Computed values

Formula	Symmetry	Functional	Remark	Longitudinal sound velocity vl (polycrystalline) [km/s]	Transverse elastic wave velocity in the polycrystal [km/s]	Debye temperature ΘD from the average sound velocity [K]
intermetallic Ti6HfNb2In3	Cmmm, no. 65	PBEsol	-	4.757	2.370	301.6
half-Heusler TiNiGe	F-43m	PET-OMAD-S (machine-learned potential)	-	6.173	3.486	472.5
intermetallic Zr3Pt6Fe2Co	C2/m, no. 12	PBEsol	-	5.035	2.777	373.4
InGa2AlSb2As2	Amm2	PBEsol	-	4.281	2.385	263.4
Y4NO3	Pm-3m	SevenNet-0 (machine-learned potential)	-	6.471	3.507	481.0
CdHgZn2Se4 (cadmium mercury zinc selenide)	I-4, no. 82	PBEsol	-	3.703	1.828	208.4
intermetallic Ba2Mg2AlGa5	C222, no. 21	PBEsol	doubtful: it relaxed to a cell whose proportions differ from the given one's by over 8%	4.357	2.634	304.4
In3GaSbAs3	Amm2	HSE06	-	4.207	2.368	256.5
LiYNiSi (lithium yttrium nickel silicide)	F-43m, no. 216	MACE-MPA-0 (machine-learned potential)	-	6.024	3.417	455.5
intermetallic Nb6RhAu	Pm-3, no. 200	PBEsol	-	5.580	2.872	372.8
Ti2VC3 (titanium vanadium carbide)	Immm, no. 71	PBEsol	-	10.31	6.270	975.0
intermetallic Mn2CoAl	P4mm, no. 99	PBEsol	doubtful	7.041	4.149	610.9
MgZnCd2S3Se	Cm, no. 8	PBEsol	-	4.497	2.142	250.3
intermetallic Mg3HfZr2Ni6	Immm, no. 71	PBEsol	-	5.313	2.770	377.2
Ta2Nb2Au	C2/m	PBEsol	-	4.475	2.116	273.1
Ta2Ru2CN	Pm, no. 6	PBEsol	-	5.009	2.442	354.4
intermetallic TiWRhAl3	Amm2, no. 38	PBEsol	-	5.809	3.032	412.4
Y4HfZrN6 (yttrium hafnium zirconium nitride)	C2/m, no. 12	PBEsol	-	7.369	4.491	624.7
intermetallic FeCd2Ag	P4/mmm, no. 123	r2SCAN	-	3.559	1.409	183.2
intermetallic AgCu4Sn	F-43m, no. 216	MACE-MPA-0 (machine-learned potential)	-	3.835	1.873	254.9
Ag2Cu4AsPS8	Pm, no. 6	PBEsol	-	5.019	2.455	310.9
Ba2TaSnO6	Fm-3m	MACE-MPA-0 (machine-learned potential)	-	4.898	2.930	388.2
Sc3GaO (scandium gallium oxide)	Pmmm, no. 47	PBEsol	-	5.898	3.075	403.6
Rb2CdZnF6 (rubidium cadmium zinc fluoride)	Fm-3m, no. 225	CAM-B3LYP	-	4.818	2.534	337.9
intermetallic Ca2RhNi2	Immm, no. 71	PBEsol	-	4.969	2.639	335.5
L12 Pd3Sn	Pm-3m, no. 221	PBEsol	-	4.824	2.416	322.2
K3Lu3Se2S4	C2/m, no. 12	PBEsol	-	3.982	2.305	259.4
intermetallic Ta5Nb3Pt2	Amm2, no. 38	PBEsol	-	4.348	1.912	249.7
Y3Se2SF3	R32, no. 155	PBEsol	-	5.565	3.014	387.2
Sr3GaO	Pm-3m	MACE-MPA-0 (machine-learned potential)	-	4.100	2.483	272.2
BaAgSn	Imm2	PBEsol	-	3.281	1.845	199.8
Ga2AlAs3 (gallium aluminum arsenide)	C2221, no. 20	PBEsol	-	5.144	2.963	345.8